r²SCAN gives C_O in hafnium oxide (space group Pca2_1, #29) (on the O site with 4 Hf neighbours at a mean 2.18 Å, net spin 1 μB at charge -1 and 0 μB at charge -2) (remark: such values missed their lab check) a Franck–Condon shift d_FC in charge state -1, from the geometry of charge state -2 of 0.98 eV, a Huang–Rhys S of the final charge state -1 after a vertical transition at the geometry of charge state -2 of 30, a ħω_eff, charge state q = -1, along the -1/-2 configuration coordinate of 26 meV, a Franck–Condon shift d_FC in charge state -2, from the geometry of charge state -1 of 1.02 eV, a Huang–Rhys S of the final charge state -2 after a vertical transition at the geometry of charge state -1 of 31 and a ħω_eff, charge state q = -2, along the -1/-2 configuration coordinate of 27 meV.
r²SCAN predicts that the (Zn_Si–Si_i) defect complex in c-silicon (net spin 1 μB at charge +1 and 0 μB at charge 0) (remark: it has rearranged away from the named sites; such values missed their lab check) has a Franck–Condon shift d_FC in charge state +1, from the geometry of charge state 0 of 0.01 eV, a Huang–Rhys S of the final charge state +1 after a vertical transition at the geometry of charge state 0 of 0.27, a ħω_eff, charge state q = +1, along the +1/0 configuration coordinate of 35 meV, a Franck–Condon shift d_FC in charge state 0, from the geometry of charge state +1 of 0.01 eV, a Huang–Rhys S of the final charge state 0 after a vertical transition at the geometry of charge state +1 of 0.27 and a ħω_eff, charge state q = 0, along the +1/0 configuration coordinate of 34 meV.
r²SCAN predicts that vanadium (V, which isn't a vacancy) on Si's site next to a vacancy of C in 4H-SiC (space group P63mc) (on the hexagonal site of C and the quasi-cubic site of Si, net spin 0 μB at charge -1 and 1 μB at charge -2, in a metastable form at charge -1) (remark: may be a broken-symmetry spin state; such values missed their lab check) has a Franck–Condon shift d_FC in charge state -1, from the geometry of charge state -2 of 0.36 eV, a Huang–Rhys S of the final charge state -1 after a vertical transition at the geometry of charge state -2 of 7.1, a ħω_eff, charge state q = -1, along the -1/-2 configuration coordinate of 42 meV, a Franck–Condon shift d_FC in charge state -2, from the geometry of charge state -1 of 0.36 eV, a Huang–Rhys S of the final charge state -2 after a vertical transition at the geometry of charge state -1 of 6.9 and a ħω_eff, charge state q = -2, along the -1/-2 configuration coordinate of 44 meV.
HISS gives the (Zr_Si–V_Si) defect complex in alpha-quartz silica (space group P3_221, #154) (net spin 1 μB at charge -1 and 0 μB at charge -2) (remark: the same atoms are lower as another defect; it has rearranged away from the named sites; such values missed their lab check) a Franck–Condon shift d_FC in charge state -1, from the geometry of charge state -2 of 1.76 eV, a Huang–Rhys S of the final charge state -1 after a vertical transition at the geometry of charge state -2 of 45, a ħω_eff, charge state q = -1, along the -1/-2 configuration coordinate of 34 meV, a Franck–Condon shift d_FC in charge state -2, from the geometry of charge state -1 of 1.82 eV, a Huang–Rhys S of the final charge state -2 after a vertical transition at the geometry of charge state -1 of 42 and a ħω_eff, charge state q = -2, along the -1/-2 configuration coordinate of 38 meV.
HSE06 predicts that Ni_Zr in monoclinic zirconia (net spin 1 μB at charge +1 and 2 μB at charge 0) (remark: the same atoms are lower as another defect; such values missed their lab check) has a Franck–Condon shift d_FC in charge state +1, from the geometry of charge state 0 of 1.04 eV, a Huang–Rhys S of the final charge state +1 after a vertical transition at the geometry of charge state 0 of 19, a ħω_eff, charge state q = +1, along the +1/0 configuration coordinate of 47 meV, a Franck–Condon shift d_FC in charge state 0, from the geometry of charge state +1 of 1.23 eV, a Huang–Rhys S of the final charge state 0 after a vertical transition at the geometry of charge state +1 of 26 and a ħω_eff, charge state q = 0, along the +1/0 configuration coordinate of 42 meV.
HISS predicts that Li on Ga's site next to interstitial H in β-Ga2O3 (space group C2/m) (on the Ga site with 4 O neighbours at a mean 1.84 Å, net spin 2 μB at charge +1 and 1 μB at charge 0) (remark: such values missed their lab check) has a Franck–Condon shift d_FC in charge state +1, from the geometry of charge state 0 of 1.37 eV, a Huang–Rhys S of the final charge state +1 after a vertical transition at the geometry of charge state 0 of 32, a ħω_eff, charge state q = +1, along the +1/0 configuration coordinate of 38 meV, a Franck–Condon shift d_FC in charge state 0, from the geometry of charge state +1 of 1.52 eV, a Huang–Rhys S of the final charge state 0 after a vertical transition at the geometry of charge state +1 of 32 and a ħω_eff, charge state q = 0, along the +1/0 configuration coordinate of 44 meV.
HISS predicts that Ge_Hf in HZO (space group Pc, #7) (net spin 0 μB at charge 0 and 1 μB at charge -1) (remark: one charge is never the lowest (negative U); from an extrapolated curve; such values missed their lab check) has a Franck–Condon shift d_FC in charge state -1, from the geometry of charge state 0 of 2.18 eV.
DD-r2SCAN gives the (Cd_Ga–Zn_Ga) defect complex in wurtzite gallium nitride (net spin 2 μB at charge 0 and 1 μB at charge -1) (remark: from an extrapolated curve; such values missed their lab check) a Franck–Condon shift d_FC in charge state 0, from the geometry of charge state -1 of 0.32 eV and a Huang–Rhys S of the final charge state 0 after a vertical transition at the geometry of charge state -1 of 7.7.
r²SCAN predicts that As_O in alpha-alumina (space group R-3c, #167) (net spin 0 μB at charge +3 and 1 μB at charge +2, in a metastable form at charge +2) (remark: it has rearranged away from the named sites; one charge is never the lowest (negative U); such values missed their lab check) has a Franck–Condon shift d_FC in charge state +3, from the geometry of charge state +2 of 1.87 eV, a Huang–Rhys S of the final charge state +3 after a vertical transition at the geometry of charge state +2 of 50, a ħω_eff, charge state q = +3, along the +3/+2 configuration coordinate of 32 meV, a Franck–Condon shift d_FC in charge state +2, from the geometry of charge state +3 of 1.81 eV, a Huang–Rhys S of the final charge state +2 after a vertical transition at the geometry of charge state +3 of 54 and a ħω_eff, charge state q = +2, along the +3/+2 configuration coordinate of 28 meV.
HSE06 gives interstitial N in wurtzite AlN (space group P63mc) (net spin 2 μB at charge +1 and 1 μB at charge 0) (remark: such values missed their lab check) a Franck–Condon shift d_FC in charge state +1, from the geometry of charge state 0 of 1.32 eV, a Huang–Rhys S of the final charge state +1 after a vertical transition at the geometry of charge state 0 of 27, a ħω_eff, charge state q = +1, along the +1/0 configuration coordinate of 45 meV, a Franck–Condon shift d_FC in charge state 0, from the geometry of charge state +1 of 1.22 eV, a Huang–Rhys S of the final charge state 0 after a vertical transition at the geometry of charge state +1 of 21 and a ħω_eff, charge state q = 0, along the +1/0 configuration coordinate of 52 meV.